Simulation summary

Compound  Space group  Case  Functional  Density of states N(E) averaged over approximately EF ± 0.4 eV [states/eV per atom]  Maximum spin magnetic moment on a single atom [Bohr magnetons]  Energy difference E − E(ferromagnetic start) [meV per Fe atom]
FeNi2Ga  Fm-3m  spins tetrahedral  PBEsol  1.063  2.700  88.09